First-principles data

According to ωB97M-V/SMD//B3LYP-D4, the aqueous cleavage of the Sn-O bond of Sn(OH)3-OSn(OH)2CH3 (a cluster model of a tin-oxo resist) by H3PO4 (3 further explicit waters, etchant at 1 mol/L, a path on which the metal first binds the new group) (remark: this method missed its lab check; includes the metal's uptake of water; the metal may hold too few waters; forms with a further bridge, which can be much lower, were left out) has a Gibbs energy of the reactant complex relative to the separated reactants (25 °C) of -35.2 kJ/mol, a Gibbs energy of the first transition state relative to the separated reactants (Sn-O forms, 25 °C) of -27.8 kJ/mol, a Gibbs energy of the intermediate relative to the separated reactants (with the bond whole and a new group other than water on the metal, 25 °C) of -87.1 kJ/mol and a Gibbs energy of the product complex relative to the separated reactants (25 °C) of -34.9 kJ/mol.

At the DLPNO-CCSD(T)/CBS//B3LYP-D4 plus ωB97M-V/SMD solvation level, the aqueous cleavage of the Si-Sb bond of SiH2(OH)-SbH2 (a cluster model of antimony-doped silicon) by HF2⁻ (3 further explicit waters, etchant at 1 mol/L, associative path) (remark: this method missed its lab check) shows a Gibbs energy of the reactant complex relative to the separated reactants (25 °C) of 16.6 kJ/mol, a Gibbs energy of the first intermediate relative to the separated reactants (adduct, 25 °C) of 36.4 kJ/mol, a Gibbs energy of the second intermediate relative to the separated reactants (with the bond broken and a new group on the center, 25 °C) of 17.0 kJ/mol, a Gibbs energy of the third transition state relative to the separated reactants (H transfer, 25 °C) of 35.1 kJ/mol and a Gibbs energy of the product complex relative to the separated reactants (25 °C) of -77.4 kJ/mol.

At the LC-ωPBE-D3(BJ)/SMD//B3LYP-D4 level, the aqueous cleavage of the Si-N bond of SiH-NH at a corner of the cage Si4(NH)6, whose other corners bear H (a cluster model of silicon nitride) by water (helped by H3PO4) (3 further explicit waters, etchant at 1 mol/L, associative path) (remark: this method missed its lab check) shows a Gibbs energy of the reactant complex relative to the separated reactants (25 °C) of -15.5 kJ/mol, a Gibbs energy of the intermediate relative to the separated reactants (adduct, 25 °C) of -21.9 kJ/mol and a Gibbs energy of the product complex relative to the separated reactants (25 °C) of -126.2 kJ/mol.

According to ωB97M-V/C-PCM//B3LYP-D4, HF attack on Si(OH)3-OH in water with cleavage of the Si-O bond (no further explicit waters, etchant at 1 mol/L, associative path) (remark: this method missed its lab check) has a Gibbs energy of the reactant complex relative to the separated reactants (25 °C) of 5.2 kJ/mol, a Gibbs energy of the first transition state relative to the separated reactants (Si-F forms and H transfer, 25 °C) of 99.3 kJ/mol, a Gibbs energy of the intermediate relative to the separated reactants (adduct, 25 °C) of 8.1 kJ/mol and a Gibbs energy of the product complex relative to the separated reactants (25 °C) of -30.1 kJ/mol.

At the ωB97M-V/SMD//B3LYP-D4 level, the aqueous cleavage of the Si-O bond of SiF2-O in the ring SiF2O(SiH2O)2 (a cluster model of strained SiO2) by acid hydrolysis with H3O⁺ (3 further explicit waters, etchant at 1 mol/L, associative path) (remark: this method missed its lab check; probably too high, as the hydronium must stay beside the bond) shows a Gibbs energy of the reactant complex relative to the separated reactants (25 °C) of 33.8 kJ/mol, a Gibbs energy of the first intermediate relative to the separated reactants (adduct, 25 °C) of 68.3 kJ/mol, a Gibbs energy of the second transition state relative to the separated reactants (2 H transfers, 25 °C) of 78.6 kJ/mol, a Gibbs energy of the second intermediate relative to the separated reactants (adduct, 25 °C) of 66.3 kJ/mol and a Gibbs energy of the product complex relative to the separated reactants (25 °C) of 34.8 kJ/mol.

According to r²SCAN-D4/SMD//B3LYP-D4, the oxidation of the Ge–Si bond in the SiGe cluster model Ge(OH)2F-SiH3 by HO2⁻ in water (3 further explicit waters, etchant at 1 mol/L, multistep oxidation) (remark: this method missed its lab check) has a Gibbs energy of the reactant complex relative to the separated reactants (25 °C) of -15.5 kJ/mol, a Gibbs energy of the first intermediate relative to the separated reactants (adduct, 25 °C) of -31.6 kJ/mol, a Gibbs energy of the second transition state relative to the separated reactants (Si-O forms and Ge-O breaks, 25 °C) of 3.3 kJ/mol, a Gibbs energy of the second intermediate relative to the separated reactants (with the bond whole, 25 °C) of -10.5 kJ/mol, a Gibbs energy of the third transition state relative to the separated reactants (Ge-Si breaks, 25 °C) of -8.3 kJ/mol and a Gibbs energy of the third intermediate relative to the separated reactants (with the bond broken and nothing in its place, 25 °C) of -70.7 kJ/mol.

At the PBE0-D3(BJ)/SMD//B3LYP-D4 level, aqueous-phase scission of the germanium–silicon bond in GeHF2-SiH3 (a molecular model for SiGe) by the HF2⁻ ion (3 further explicit waters, etchant at 1 mol/L, associative path) (remark: this method missed its lab check) shows a Gibbs energy of the reactant complex relative to the separated reactants (25 °C) of 27.6 kJ/mol, a Gibbs energy of the first intermediate relative to the separated reactants (adduct, 25 °C) of 13.4 kJ/mol, a Gibbs energy of the second transition state relative to the separated reactants (Ge-F forms and 2 H transfers, 25 °C) of 81.2 kJ/mol, a Gibbs energy of the second intermediate relative to the separated reactants (adduct, 25 °C) of 61.9 kJ/mol, a Gibbs energy of the third transition state relative to the separated reactants (Ge-Si breaks and H transfer, 25 °C) of 150.4 kJ/mol and a Gibbs energy of the product complex relative to the separated reactants (25 °C) of -4.5 kJ/mol.

According to ωB97M-V/SMD//B3LYP-D4, the Si–N bond-breaking reaction between HF2⁻ and a cluster mimicking silicon nitride (Si(NH2)2(OH)-NH2) under aqueous conditions (3 further explicit waters, etchant at 1 mol/L, associative path) (remark: this method missed its lab check) has a Gibbs energy of the reactant complex relative to the separated reactants (25 °C) of 11.4 kJ/mol, a Gibbs energy of the first transition state relative to the separated reactants (Si-F forms, 25 °C) of 33.9 kJ/mol, a Gibbs energy of the first intermediate relative to the separated reactants (adduct, 25 °C) of -22.4 kJ/mol, a Gibbs energy of the second intermediate relative to the separated reactants (adduct, 25 °C) of -32.6 kJ/mol, a Gibbs energy of the second transition state relative to the separated reactants (Si-N breaks, 25 °C) of -20.7 kJ/mol and a Gibbs energy of the product complex relative to the separated reactants (25 °C) of -24.7 kJ/mol.